{"formula": "Ag2AlAsS4", "sg": "P1", "xc": "r2SCAN", "remark": "signs depend on the cell's orientation", "r22^el [pm/V]": 3.75, "r52^el [pm/V]": -2.45, "r63^el [pm/V]": -2.54, "r41^el [pm/V]": -2.26, "r62^el [pm/V]": 0.88, "r23^el [pm/V]": -0.77}